DFT results

formula	space group	system	theory	remark	result
ZrGa	I41/amd	(001) surface, sites: 1	RPA, on RPBE's structures	-	RPA adsorption energy of H -0.47 eV; RPA adsorption energy of N -0.86 eV; RPA adsorption energy difference ΔE_H* − ΔE_N* 0.39 eV
Cu11 Fe1 O16 Rb1 Sr3	Cm, No. 8	(001) slab	DFT-r2SCAN	may be polar	E_surf 0.78 J m⁻²
Ga1 I3 V1	R3c, No. 161	-	r2SCAN+rVV10	-	density ρ 4.96 g/cm3; formation energy ΔEcp relative to the most competing phases 142 meV per atom; cohesive energy 2.96 eV atom⁻¹
CaBi2O6	P-31m	-	r2SCAN, averaged at 300 K, over all directions	-	⟨mh*⟩ 5.02 m₀
Al1 Li1 Sb2 Se2 Sr3	P2₁/c, No. 14	-	DD-r2SCANH with spin-orbit coupling	-	DD-r2SCANH minimum direct gap minus fundamental gap 0.08 eV
TaGa2	I4/mmm	(213) surface	DFT-r2SCAN	perhaps lowered by a distortion	E_surf 0.95 J m⁻²
potassium zirconate	Pnma, No. 62	-	DFT-r2SCAN	-	formation energy -2.69 eV atom⁻¹
Ni13Rh2O16	R-3m	-	r2SCAN+U	-	V/N 9.6 Å³ per atom